Calculated properties

LDA run on MgBaGe (space group Pnma, no. 62) finished: enthalpy of formation = -0.57 eV/atom
TM run on Fe3IrSi4 (space group R3) finished: DOS within ~0.4 eV of EF = 0.603 states/eV per atom, spin polarisation near the Fermi level = 24.33 %, max. atomic spin moment ms = 0.384 Bohr magnetons
PBEsol run on Nb5Ta3N6 (space group Amm2, no. 38) finished: bulk elastic modulus = 313 GPa
PET-OMAD-S (machine-learned potential) run on SrMgSn (space group Pnma), (010) surface, 4.9 Å film finished: surface energy σ = 0.72 J/m²
r2SCAN run on SnVBaF6 (space group P1, no. 1), neutral native barium interstitial, simulation box of 27 atoms finished: total spin magnetic moment of the cell = 7 Bohr magnetons, max. atomic spin moment ms = 2.464 Bohr magnetons
PBEsol run on NiIrO4, (001)-oriented slab, ~10 Å thick, indexed on the ordered crystal's axes, outermost O replaced by N finished: nearest-neighbor distance averaged over all atoms = 1.843 Å, vertical distance between the top and bottom atoms = 9.135 Å, nearest-neighbour distance from a substitution site to the rest of the slab = 1.753 Å
r2SCAN run on SrHfO3 (space group Cmcm), Er substituting for Sr (8-fold site), 12.5% Er (remark: doubtful) finished: total spin magnetic moment of the cell = 2.444 Bohr magnetons, max. atomic spin moment ms = 2.438 Bohr magnetons
SevenNet-l3i5 (machine-learned potential) run on Ir2Pd2Co3NiSi4 (space group Fmm2) finished: G_VRH = 60.15 GPa, Young's modulus (Voigt–Reuss–Hill average) = 166.3 GPa, maximum zone-centre vibrational frequency of the computational cell = 424.1 cm^-1, ΔH_mix relative to IrPdNi2Si2 (P4mm) and IrPdCo2Si2 (P4mm) = -0.515 meV atom⁻¹, isotropic Poisson ratio (VRH) = 0.382, longitudinal acoustic velocity (polycrystalline average) = 5.520 km/s
HISS run on In2Pd4Ca, (100)-oriented slab, ca. 8 Å thick, in the ordered crystal's own setting (remark: doubtful) finished: DOS within ~0.2 eV of EF = 0.339 states/eV per atom
optB88-vdW run on Zn2AgAu2Sr (space group P-3m1, no. 164), (10-10) face, 3.9 Å thick film finished: surface energy σ = 1.18 J/m²
PBEsol run on Fe2Cr3MgO8 (space group R3m, no. 160), neutral iron vacancy (6-fold site), 28-atom supercell, elemental reference states finished: E_form = 0.25 eV
r2SCAN run on modified-fluorite RuO2, bromine atom occupying an oxygen lattice site, 1 out of 16 finished: DOS within ~0.4 eV of EF = 0.504 states/eV per atom
LDA run on Cd2Mg2RbKCs2Sb4 (space group Fmm2, no. 42) finished: atomic volume = 33.0 Å³ per atom
vdW-DF-cx run on Sn4Ir (space group C2/m, no. 12), neutral iridium vacancy, 30-atom cell, Ir-rich growth conditions (remark: doubtful: it includes the strain energy of another functional's geometry) finished: E_form = 1.39 eV
HSE06 run on Ag2InYBa2S2Se4 (space group C2/m, no. 12) finished: electron effective mass = 0.24 m0
HSE06 run on Ge3Si2 (space group I41/amd, no. 141) finished: theoretical band gap = 1.03 eV; vs lab value: Si0.4Ge0.6 (alloy, amorphous): optical gap = 1.53 eV (film, hydrogenated (about 10 at.% H), E04 gap (absorption 10^4 cm-1), photothermal deflection spectroscopy)
vdW-DF-cx run on CuAg3 (space group R-3m, no. 166), (11-20) face, 4.2 Å thick film finished: DOS within ~0.2 eV of EF = 0.277 states/eV per atom
LDA run on Bi5Y6Te (space group C2/m, no. 12), (010) face, 13.2 Å thick film (remark: doubtful: it includes the strain energy of another functional's geometry) finished: surface energy σ = 1.23 J/m²
r2SCAN run on AlZn2SrSi (space group I4mm, no. 107), neutral silicon vacancy, 25-atom supercell, elemental reference states finished: E_form = 1.89 eV
HSE12 run on Ga2Fe3 (space group R-3m, no. 166), (11-20) face, 6.1 Å thick film (remark: doubtful: it includes the strain energy of another functional's geometry) finished: surface energy σ = 1.28 J/m²
r2SCAN+D3(BJ)-ATM run on ZnAg7Au3 (space group P3, no. 143), lithium atom occupying a gold lattice site, 1 out of 9 (remark: doubtful: it includes the strain energy of another functional's geometry) finished: substitution energy E_sub = -0.53 eV
r2SCAN run on Co4RuZr5 (space group P4/mmm, no. 123), (110) face, 4.5 Å thick film finished: DOS within ~0.2 eV of EF = 0.847 states/eV per atom, max. atomic spin moment ms = 1.049 Bohr magnetons
HSE06 run on SnGeSi4 (space group P3m1, no. 156), neutral silicon vacancy (site 7 of 8), 36-atom supercell, elemental reference states (remark: doubtful: it includes the strain energy of another functional's geometry) finished: E_form = 1.59 eV
rMS-RPBEl run on SnHg2Rb2I4 (space group I4/mmm, no. 139), (101) face, 6.3 Å thick film finished: electron affinity = 3.35 eV
N12 run on Ra2IrNiO6 (space group Fm-3m), neutral O vacancy, 30-atom cell (remark: doubtful: the moment doesn't fit the electron count, so bands are partly filled on this k-mesh) finished: total spin magnetic moment of the cell = 6.179 Bohr magnetons, max. atomic spin moment ms = 1.261 Bohr magnetons
LDA run on La2TiRh4Si3 (space group C222) finished: DOS within ~0.4 eV of EF = 0.707 states/eV per atom
r2SCAN run on AlIn5P4As2 (space group Pm, no. 6), tellurium atom occupying a phosphorus lattice site (site 3 of 4), 1 out of 16 finished: theoretical largest spacing between adjacent energy levels near the Fermi level = 0.885 eV, theoretical highest occupied to lowest unoccupied eigenvalue gap = 0.000 eV
r2SCAN run on Zr8C3N2 (space group C2/m, no. 12), phosphorus atom occupying a carbon lattice site (site 2 of 2), 1 out of 6 finished: lattice constant a = 11.53 Å, lattice constant b = 6.670 Å, cell length c = 5.785 Å, ⟨dNN⟩ (dopant site, 6-fold coordination) = 2.444 Å, change in cell volume per atom = 2.559 %
r2SCAN run on Bi2GaAlO8 (space group Immm, no. 71) finished: G_VRH = 91.47 GPa, Young's modulus (Voigt–Reuss–Hill average) = 235.7 GPa, ΔH_mix relative to GaBiO4 (Cmmm) and AlBiO4 (Cmmm) = 1.608 meV atom⁻¹, isotropic Poisson ratio (VRH) = 0.288, longitudinal acoustic velocity (polycrystalline average) = 6.308 km/s, isotropic aggregate VS = 3.439 km/s
LDA run on CrMo4Nb (space group P4/mmm, no. 123), (101) face, 11.8 Å thick film finished: work function = 3.61 eV
HSE06 run on InAlScYN4 (space group P2/m, no. 10), neutral antisite yttrium on the scandium sublattice, 32-atom supercell, elemental reference states (remark: doubtful: it includes the strain energy of another functional's geometry) finished: E_form = 0.84 eV
r2SCAN+D3(BJ) run on VPt2S4Te2 (space group P-1), neutral Te-on-V antisite, 36-atom cell, from the pure elements finished: E_form = 2.58 eV